DFT results

(W_Ga + H) near the a-SiO₂/a-InGaZnO₄ interface (model 2) (d_int = 6.8 Å (in a-InGaZnO₄, from interface #1)) was studied in DFT-r2SCAN (remark: one site in one model; includes a wider rearrangement of the stack; binding against interstitial H probably comes from the glass's unlike sites, not an attraction; an unsure charge correction; not checked against measurements), where its binding energy (positive if bound) relative to interstitial H 5.0 Å into the amorphous InGaZnO₄, Fermi level at mid-gap of amorphous InGaZnO₄ equals 0.74 eV.